First-principles data

With r²SCAN, we obtain for K4Au2BiAs in Amm2 a r2SCAN gap without the coupling of 1.25 eV.

Calculations on Cs2CdSnO4 in I-4 with r²SCAN yield an electron effective mass of 0.38 electron masses.

Calculations on NbVAs in Pnma with r²SCAN yield a colour CIELAB (L*) of 79, a colour CIELAB (a*) of 3, a colour CIELAB (b*) of 2 and a colour CIELAB (C*) of 3.

Calculations on Ce2Mn2C3 in C2/m with r²SCAN yield a magnetic moment of 0.00 μB per atom.